C6H12Cl2HgN4S3 (P-1) / r²SCAN+D3(BJ) / energy of formation -0.2 eV per atom
ZrW<sub>2</sub>TaSi<sub>4</sub> (#12) / vdW-DF-cx (remark: doubtful: it includes the strain energy of another functional's geometry) / energy of formation -0.1 eV per atom
CsAgO2 (Cmcm) / PBEsol / energy of formation -0.8 eV per atom
PtMoS<sub>4</sub> (#12) / rev-vdW-DF2 / energy of formation -0.5 eV per atom
Fe<sub>3</sub>Co<sub>2</sub>PdNi<sub>6</sub> (#25) / r²SCAN (remark: doubtful: it includes the strain energy of another functional's geometry) / energy of formation -0.1 eV per atom
Pb<sub>2</sub>CdSnSe<sub>4</sub> (#156) / PBEsol / energy of formation -0.3 eV per atom
Ti<sub>2</sub>CoAl<sub>3</sub> (#166) / PBEsol / energy of formation -0.4 eV per atom
Sn<sub>5</sub>C<sub>4</sub>Si (#8) / PBEsol / energy of formation 0.7 eV per atom
PtNi<sub>5</sub>Si<sub>6</sub> (#25) / mBEEF / energy of formation -0.4 eV per atom
Ba<sub>2</sub>Sc<sub>2</sub>P<sub>2</sub>O (#139) / HSE06 (remark: doubtful: it includes the strain energy of another functional's geometry) / energy of formation -1.8 eV per atom
ZrZnInAl (#47) / MS-B86bl / energy of formation -0.4 eV per atom
PbNbNO<sub>2</sub> (#123) / MACE-MPA-0 (machine-learned potential) / energy of formation -1.5 eV per atom
Pb<sub>2</sub>P<sub>2</sub>O<sub>7</sub> (#12) / LDA (remark: doubtful: it includes the strain energy of another functional's geometry) / energy of formation -2.1 eV per atom
WTiSn2Se8 (C2/m) / OFR2 (remark: doubtful: it includes the strain energy of another functional's geometry) / energy of formation -0.5 eV per atom
In<sub>2</sub>SnP (#194) / HSE06 / energy of formation 0.0 eV per atom
TaNb<sub>2</sub>S<sub>3</sub>Se<sub>3</sub> (#8) / r²SCAN+D3(BJ) (remark: doubtful: it includes the strain energy of another functional's geometry) / energy of formation -1.1 eV per atom
BaFe<sub>4</sub>O<sub>7</sub> (#176) / TM (remark: not the ground state; doubtful: it includes the strain energy of another functional's geometry) / energy of formation -1.5 eV per atom
C36H30O6 (P-1) / LDA (remark: doubtful: it includes the strain energy of another functional's geometry) / energy of formation -0.1 eV per atom
Zr4AlIn (Cm) / r²SCAN / energy of formation -0.4 eV per atom
CaMnAsH (#129) / PBEsol / energy of formation -0.6 eV per atom
RuCoCuAl (P4mm) / vdW-DF (remark: doubtful: it includes the strain energy of another functional's geometry) / energy of formation 0.0 eV per atom
FePtBi<sub>6</sub> (#12) / PET-OMat-S (machine-learned potential) / energy of formation 0.1 eV per atom
SrBaZr<sub>2</sub>O<sub>6</sub> (#123) / LAK (remark: doubtful: it includes the strain energy of another functional's geometry) / energy of formation -3.6 eV per atom
Ta<sub>4</sub>CrFe<sub>3</sub> (#139), I4/mmm order with 50% unlike pairs / MS1 (remark: doubtful: it includes the strain energy of another functional's geometry) / energy of formation -0.2 eV per atom
NbTi<sub>2</sub>Te<sub>6</sub> (#12) / rVV10 / energy of formation -0.5 eV per atom
Zn2SnSiP4 (I-4) / r²SCAN+rVV10 / energy of formation -0.3 eV per atom
SnC (#194) / HSE06 (remark: doubtful: it includes the strain energy of another functional's geometry) / energy of formation 1.3 eV per atom
Pt<sub>6</sub>Cu<sub>2</sub>Zn (#69) / optB88-vdW / energy of formation -0.2 eV per atom
Ca<sub>2</sub>AlGaSn<sub>2</sub>H<sub>2</sub> (#156) / PBEsol / energy of formation -0.4 eV per atom
Ti3InO (Cmcm) / r²SCAN / energy of formation -1.3 eV per atom
NbZrSTe<sub>3</sub> (#156) / rev-vdW-DF2 / energy of formation -0.9 eV per atom
AlB<sub>2</sub>N<sub>3</sub> (#36) / LDA (remark: doubtful: it includes the strain energy of another functional's geometry) / energy of formation -1.4 eV per atom